First-principles data

compound	space group	case	theory	remark	result
HfPdZn2	P4/mmm	-	HSE06	-	electronic DOS in a window of about ±0.2 eV centered on the Fermi energy 0.518 states/eV per atom; mean carrier speed at the Fermi energy 5.890 10⁵ m/s; c11 146.2 GPa; c12 149.7 GPa; c13 81.17 GPa; c33 172.2 GPa
InAlP2	P3m1	ε_biax = +3% in the (0001) plane, all other strains zero	PET-MAD-S 1.6+D3(BJ) (machine-learned potential)	-	strain energy per atom 21.76 meV per atom; avg. in-plane stress (+ = tension) 4.835 GPa
Ti2W7	P-3m1	-	EAM (force field)	-	G_VRH 123.9 GPa; E_Hill 316.7 GPa; c11 413.5 GPa; c12 157.3 GPa; c13 144.1 GPa; c33 420.0 GPa
ScMnAsO	P4/nmm	under biaxial strain of +0.5% in the (001) plane	HSE06	-	calculated band-gap energy 0.00 eV
Cd6MgS7	R3m	-	PET-MAD-S 1.6 (machine-learned potential)	-	G_VRH 15.14 GPa; E_Hill 41.90 GPa; c11 85.77 GPa; c12 49.28 GPa; c13 44.22 GPa; c33 92.61 GPa
Na2Rh	Fm-3m	-	HSE06	doubtful: the run may have ended in a false, metastable or unconverged electronic or spin state	net magnetic moment μ 0.39 μB per atom
Sn3Ge7	R3m	-	MS-PBEl	-	electronic DOS in a window of about ±0.2 eV centered on the Fermi energy 0.095 states/eV per atom
WP2	C2/m	+3% biaxial strain in the (100) plane, other dimensions held	HSE06	-	electronic DOS in a window of about ±0.2 eV centered on the Fermi energy 0.172 states/eV per atom; strain energy per atom 37.34 meV per atom; avg. in-plane stress (+ = tension) 12.86 GPa
Lu2C3N6	C2/m	-	DD-RSH-CAM+SOC	-	calculated min. direct gap 4.864 eV
Hg8S5Te3	P3m1	-	Stillinger-Weber (force field)	-	average volume per atom 27.9 Å³ per atom
Ti2NbCu	Fm-3m	on the lattice of Ti2NbPd	HISS+SOC	-	electronic DOS in a window of about ±0.2 eV centered on the Fermi energy 0.783 states/eV per atom; mean carrier speed at the Fermi energy 3.218 10⁵ m/s
Nb2ZrC3	Immm	-	r2SCAN	-	density 7.348 g/cm³; average distance from each atom to its closest neighbor 2.259 Å; unit-cell parameter a 3.218 Å; b-axis length 4.557 Å; cell parameter along the c axis 9.651 Å; average distance from the Zr site to its 6 nearest neighbors 2.297 Å
YLiSTe	R-3m	-	LDA	-	direction-averaged hole mass m_h (harmonic mean) 0.633 m0
Cu5Al	Cmmm	constrained to the Ni5Al lattice	r2SCAN	without LO-TO splitting	top zone-centre optical mode 359 cm-1
KSr2AsO	P4/mmm	-	PBEsol	doubtful: two programs disagree under PBEsol; without LO-TO splitting	top zone-centre optical mode 396 cm-1
Fe7Al2	P-3m1	under biaxial strain of +1.2% in the (0001) plane	HSE12s	-	calculated band-gap energy 0.00 eV